First-principles data

Compound	Space group	Case	Theory	Result
SnGe2Si3N8	Pm	+3.6% biaxial strain in the (001) plane	LDA	calculated energy gap 2.06 eV
VMoC2	#123	-	MACE-MPA-0 (machine-learned potential)	lowest zone-centre optic mode frequency (negative when imaginary) 77.66 1/cm